At the HSE06-D3(BJ)//r²SCAN+rVV10 level, the reaction O-H* + MoO2Cl2 → O-MoO2Cl* + HCl at a full inhibitor layer of trimethoxy(phenyl)silane (bound by SiPh(OMe)3 + H* → SiC8H11O2* + CH4O; 2.1 per nm²) on amorphous SiO2 with 4.1 OH per nm² (1.45 nm² cell) (remark: not checked against measurements; one patch of a glass that a learned potential made; the slab has a lower form) shows an E_TS relative to the separated reactants of -0.12 eV, an activation barrier relative to the adsorbed state of 0.56 eV, an energy change of reaction from isolated reactants to adsorbed products of -0.39 eV and a reaction energy from the separated reactants to the separated products of -0.20 eV.